Simulation summary

| compound | space group | theory | result |
|---|---|---|---|
| Y₂Cu₇Al₁₂ | P-3 | r²SCAN | C_abs/V of a small sphere in water (400–700 nm) 11 μm²/μm³; C_abs/V of a small sphere in water (700–1350 nm) 3.4 μm²/μm³ |
| La₃CoRu | P2₁/m | r²SCAN | DOS at the Fermi level 0.65 per eV per atom |
| Na₂CoP₂O₇ (sodium cobalt pyrophosphate) | P4₂/mnm | r2SCAN+U | computed band gap 4.17 eV |
| Fe₈Co₂Ge | C2/m | r²SCAN | E_form -0.07 eV atom⁻¹ |
| KPSeS₂ | Immm | r2SCAN+rVV10 shifted to the HSE06 gap | n(0) 2.23; high-frequency relative permittivity 4.95; n(589 nm) 2.41; birefringence in the long-wavelength limit 0.183; birefringence at 589 nm 0.211; E_onset (direct absorption, α = 1/μm) 2.42 eV |
| K₂HgGeBr₆ | R3 | r2SCAN+rVV10 | electron occupation of the 4p subshell per germanium atom 1.7; electron occupation of the 4p subshell per bromine atom 5.5; DOS-weighted average of E − E_VBM over occupied Br 4p states -2.33 eV |
| La₄Mo₂O₁₁ | P4₂/n | r2SCAN+U | bulk modulus B 133 GPa |
| Ba₂MnPt₄Ga₃ | P-4m2 | r²SCAN | DOS at the Fermi level 0.44 per eV per atom |